DFT results

Na2AuSb in Cmcm, 197Au nuclear gamma resonance (NGR) spectrum by r2SCAN+rVV10 => quadrupole splitting (Au) -4.52 mm/s, field gradient Vzz (Au) -40.5 ×10²¹ V/m², field gradient's asymmetry (Au) 0.57
Pt6AuGa in P4/mmm, 197Au nuclear gamma resonance (NGR) spectrum by r²SCAN => quadrupole splitting (Au) 0.17 mm/s, field gradient Vzz (Au) 1.59 ×10²¹ V/m², field gradient's asymmetry (Au) 0.00
SrIrBN in P4/nmm, 193Ir nuclear gamma resonance (NGR) spectrum by r²SCAN => quadrupole splitting (Ir) 2.29 mm/s, field gradient Vzz (Ir) 14.9 ×10²¹ V/m², field gradient's asymmetry (Ir) 0.00
Ir2B3 in P63/mmc, 193Ir Mössbauer spectrum by r²SCAN => quadrupole splitting (Ir) -6.36 mm/s, field gradient Vzz (Ir) -41.2 ×10²¹ V/m², field gradient's asymmetry (Ir) 0.00
CaAu2SiTe4 in I222, 197Au nuclear gamma resonance (NGR) spectrum by r2SCAN+rVV10 => quadrupole splitting (Au) -4.14 mm/s, field gradient Vzz (Au) -39.0 ×10²¹ V/m², field gradient's asymmetry (Au) 0.06
Ti5Rh4Ir in P4/mmm, 193Ir nuclear gamma resonance (NGR) spectrum by r²SCAN => quadrupole splitting (Ir) -0.26 mm/s, field gradient Vzz (Ir) -1.68 ×10²¹ V/m², field gradient's asymmetry (Ir) 0.00
BaAu2SnSe4 in C2221, 197Au Mössbauer spectrum by r2SCAN+rVV10 => quadrupole splitting (Au) -4.40 mm/s, field gradient Vzz (Au) -41.2 ×10²¹ V/m², field gradient's asymmetry (Au) 0.20
Ta2IrSi2 in C2/m, 193Ir Mössbauer spectrum by r²SCAN => quadrupole splitting (Ir) 2.23 mm/s, field gradient Vzz (Ir) 12.7 ×10²¹ V/m², field gradient's asymmetry (Ir) 0.95
Zr8Co3Au in C222, 197Au Mössbauer spectrum by r²SCAN => quadrupole splitting (Au) 0.98 mm/s, field gradient Vzz (Au) 8.02 ×10²¹ V/m², field gradient's asymmetry (Au) 0.98
Ta2AuAl in Pmmm, 197Au nuclear gamma resonance (NGR) spectrum by r²SCAN => quadrupole splitting (Au) -2.25 mm/s, field gradient Vzz (Au) -20.0 ×10²¹ V/m², field gradient's asymmetry (Au) 0.61
Y8IrIn2 in C2/m, 193Ir nuclear gamma resonance (NGR) spectrum by r²SCAN => quadrupole splitting (Ir) -1.93 mm/s, field gradient Vzz (Ir) -12.2 ×10²¹ V/m², field gradient's asymmetry (Ir) 0.36
Cu5Au2Zn in I4/mmm, 197Au nuclear gamma resonance (NGR) spectrum by r²SCAN => quadrupole splitting (Au) -0.15 mm/s, field gradient Vzz (Au) -1.39 ×10²¹ V/m², field gradient's asymmetry (Au) 0.00